At the r2SCAN+U level, Mn3O2(OH)2 [I213] shows a stabilization energy of the most stable spin configuration found, collinear or not, relative to the trial's own configuration of 7.6 meV per magnetic atom, a frozen-geometry noncollinear (NCL) energy gain of 9.5 meV per magnetic atom, an angle between the nearest non-collinear spins of 135 deg, an energy gain of noncollinear order over the lowest collinear state of 7.6 meV per magnetic atom, an E(lowest coplanar or collinear) − E(noncoplanar) of 0.0 meV per magnetic atom and a ΔE = E(FM) − E(lowest order, noncollinear included) of 96 meV per magnetic atom.
According to r2SCAN+rVV10, Cr2SnTe5 [P63/mmc] has a formation energy per atom of -0.21 eV per atom.
At the r2SCAN+rVV10 level, Sn2GeAs4 [C2/m] (no spin) shows a formation energy per atom of -0.05 eV per atom.
At the r2SCAN+rVV10 level, MgScSbO5 [Cc] shows a volume of 11.6 Å³/atom.
According to r²SCAN, NbCoB [P-62m] has a largest atom-resolved magnetic moment of 1.21 Bohr magnetons, a magnetisation μ_0M of 0.00 T, a magnitude of the spin polarisation of the Fermi-level density of states of 0.00 % and an energy advantage of parallel spin alignment over the best alternative arrangement of -25 meV per magnetic atom.
At the PBEsol+DMFT at 600 K level, MgFe3O4 [Pmn21] (double counting: following, bands: pbesol, kelvin: 600) shows a magnetic-ion contribution to the states at the poorer edge of the DMFT gap (0 if there is no gap or a wide band sets it) of 0.00 %.
According to r2SCAN+rVV10, Y2Zn2Se5 [C2/m] has a crystallographic density D_x of 4.95 g cm⁻³, an energy relative to competing phases of 83 meV per atom and a cohesive energy of the solid of 4.34 eV per atom.
According to r²SCAN, Y2MoN4 [P21/c] has a formation energy per atom of -1.38 eV per atom.
At the r2SCAN+rVV10 level, HfSe [P63/mmc] shows a bulk modulus K of 129 GPa.
At the r²SCAN level, Nb6WBi [F4132] shows a crystallographic density D_x of 10.62 g cm⁻³, an energy relative to competing phases of -1 meV per atom, a cohesive energy of the solid of 6.14 eV per atom and a total DOS at the Fermi energy of 0.89 per eV per atom.
At the r²SCAN level, CoTiN [P4/nmm] shows a formation energy per atom of -1.21 eV per atom.
At the HSE06 level, KLaTc2O6 [Pmn21] shows a theoretical min. direct gap of 2.67 eV, a crystallographic density D_x of 6.38 g cm⁻³ and an energy relative to competing phases of 33 meV per atom.
At the r2SCAN+rVV10 level, FePdSnGeS4 [P63mc] shows a crystallographic density D_x of 5.06 g cm⁻³, an energy relative to competing phases of 191 meV per atom, a cohesive energy of the solid of 4.00 eV per atom and a total DOS at the Fermi energy of 0.42 per eV per atom.
At the a learned potential, on a structure that the potential relaxed and DFT didn't level, Fe2Ni [I4/mmm] shows an equilibrium volume V_0 from ML force field relaxation only (no DFT relaxation) of 11.40 Å³/atom, a MLIP formation energy (MLIP-relaxed structure, no DFT relaxation) of -0.029 eV per atom and a ΔE_MLIP vs. competing phases (MLIP-relaxed, not DFT-relaxed) of 24 meV per atom.
According to r²SCAN, BeSiO3 [R-3] has a formation energy per atom of -2.76 eV per atom.
According to r²SCAN, BeSc2GaZrN5 [P3m1] has a crystallographic density D_x of 4.95 g cm⁻³, an energy relative to competing phases of 72 meV per atom and a cohesive energy of the solid of 5.99 eV per atom.
According to r2SCAN+rVV10, CoC (cobalt monocarbide) [P3m1] (remark: the magnetic order is undecided) has a largest atom-resolved magnetic moment of 1.97 Bohr magnetons, a magnetisation μ_0M of 1.11 T, a magnitude of the spin polarisation of the Fermi-level density of states of 57 % and an energy advantage of parallel spin alignment over the best alternative arrangement of 0.0 meV per magnetic atom.
At the r²SCAN level, YAu3O6 [C2/c] shows a volume of 14.0 Å³/atom.
At the r²SCAN level, CaMg3Nb5 [I4mm] shows a magnetization M of 0.00 μ_B/atom.
At the r2SCAN+rVV10 level, Bi2B6O9 [C2] shows a crystallographic density D_x of 4.50 g cm⁻³, an energy relative to competing phases of 62 meV per atom and a cohesive energy of the solid of 6.25 eV per atom.
At the derived from the RPA on the spins' coupling (on r2SCAN+U's orbitals) level, Li5Co5Fe2Al2O14 [P2/m] shows a RPA energy of the ferromagnetic state relative to the most stable antiparallel order of 62 meV per magnetic atom.
According to HSE06, Na15Sn4ReO18F2 [P2] has a theoretical min. direct gap of 1.63 eV and a theoretical E_gap with SO coupling of 1.44 eV.
According to r2SCANh, Be4Ga2Ge3SiN10 [C2] has a theoretical min. direct gap of 4.56 eV.
According to r2SCAN+rVV10, Cu2Hg2SnO5 [C2/c] has a crystallographic density D_x of 8.80 g cm⁻³, an energy relative to competing phases of 59 meV per atom and a cohesive energy of the solid of 3.68 eV per atom.